Simulation summary

According to r2SCAN meta-GGA, an Ag_La center in A-type La₂O₃ has a distance between Ag and its nearest neighbor O in the -4 charge state of 2.82 Å and an off-centre displacement of the Ag atom at charge -4 of 0.54 Å. According to DD-RSH-CAM, Ag on Ti's site in rutile TiO2 (space group P42/mnm) has a distance between Ag and its nearest neighbor O in the +1 charge state of 1.97 Å, an off-centre displacement of the Ag atom at charge +1 of 0.00 Å, a distance between Ag and its nearest neighbor O in the 0 charge state of 2.00 Å, an off-centre displacement of the Ag atom at charge 0 of 0.00 Å, a distance between Ag and its nearest neighbor O in the -1 charge state of 2.10 Å and an off-centre displacement of the Ag atom at charge -1 of 0.00 Å. At the DD-RSH-CAM level, an Ag_Sn center in inverse spinel Zn₂SnO₄ (space group #91) shows a distance between Ag and its nearest neighbor O in the +1 charge state of 1.96 Å, an off-centre displacement of the Ag atom at charge +1 of 0.05 Å, a distance between Ag and its nearest neighbor O in the 0 charge state of 1.98 Å, an off-centre displacement of the Ag atom at charge 0 of 0.03 Å, a distance between Ag and its nearest neighbor O in the -1 charge state of 2.11 Å and an off-centre displacement of the Ag atom at charge -1 of 0.00 Å. At the r2SCAN meta-GGA level, an Agᵢ center in t-ZrO₂ shows a distance between Ag and its nearest neighbor O in the -1 charge state of 2.29 Å.